First-principles data

Within r2SCAN, V_Ac^0 in AcOH [No. 166] (24 atoms/cell) is found to have a net spin moment of the cell of 3 μB and a largest spin moment on one atom of 0.422 μB.
Cd substituting for In in Zn2InAl3O8 [R-3m] (1 in 4) was studied in SOGGA, where its net spin moment of the cell equals 0.999 μB and its largest spin moment on one atom equals 0.109 μB.
Within r2SCAN, Ge_Al (4-fold site) in Al4TiO8 [No. 12] (1 of 12 replaced) is found to have a net spin moment of the cell of 1 μB and a largest spin moment on one atom of 0.391 μB.
Within r²SCAN-L, Pd substituting for Li (site 1 of 3) in beta-Li3TaO4 [C2/c] (1 in 12) is found to have a net spin moment of the cell of 1 μB and a largest spin moment on one atom of 0.744 μB.